First-principles data

Experiment gives Cu (Fm-3m) a bulk modulus of 139 GPa (single crystal, from elastic constants). GGA-PBE predicts that Cu (space group Fm-3m) has a bulk modulus K of 134 GPa.

MACE-MPA-0 (machine-learned potential) gives TaW$_5$Mo$_2$ (space group Pm, no. 6) a bulk modulus K of 343 GPa.

r²SCAN predicts that Ag$_2$AlGaSe$_4$ (space group I$\bar{4}$, no. 82) has a bulk modulus K of 58 GPa.

When unstrained BaTiO3 (cubic perovskite, Pm-3m) is measured, the bulk modulus is 200 GPa. r²SCAN+rVV10 predicts that BaTiO$_3$ (space group Pm$\bar{3}$m, no. 221) (on the lattice of SrTiO3) has a bulk modulus K of 246 GPa.

PET-OMat-S (machine-learned potential) gives MgHfOs2C4 (space group P4mm) a bulk modulus K of 212 GPa.

In experiments on unstrained BaSe (NaCl type, Fm-3m), the bulk modulus is 36 GPa (mean cation polyhedral modulus, equals crystal's by symmetry). GGA-PBEsol predicts that BaSe (space group Fm$\bar{3}$m, no. 225) (on the lattice of BaTe) has a bulk modulus K of 17 GPa.

PET-OMAD-S (machine-learned potential) predicts that SnSi$_7$C$_8$ (space group R3m, no. 160) has a bulk modulus K of 199 GPa.

PET-OMAD-S+D3(BJ) (machine-learned potential) predicts that In$_2$SeS (space group P2$_1$/m, no. 11) has a bulk modulus K of 50 GPa.